Simulation summary

| formula | space group | system | method | volume [Å³/atom] |
|---|---|---|---|---|
| RuCoNi₂Al₆ | P3m1 | - | r²SCAN | 14 |
| PdAu | Pm-3m | - | HSE06 | 16 |
| Cu₂AlBS₄ | C2 | - | HSE06 | 16 |
| Zr2S2SeTe | Cm | - | r2SCAN+rVV10 | 26 |
| Zr₄HfSiN₂ | P-6m2 | (0001)-plane biaxial strain: +1.2% | MACE-MPA-0 (machine-learned potential) | 17 |
| Li₃CuF₆ | R3 | - | r²SCAN | 9 |
| YAl2Hf3C5N | P1 | - | PBEsol | 12 |
| Ta₇NbC₄ | Pm | - | r²SCAN | 14 |
| NiAgCu6 | P2/m | at 5 GPa | r2SCAN+rVV10 | 12 |
| NbRu₄Mo | C2/m | - | MACE-MPA-0 (machine-learned potential) | 15 |
| Sc₂Cu₂Ga | P4/mbm | +1.2% axial strain in the [110] direction | PBEsol | 17 |
| CaPt₂GaPb | P4/nmm | - | PET-MAD-S 1.6 (machine-learned potential) | 21 |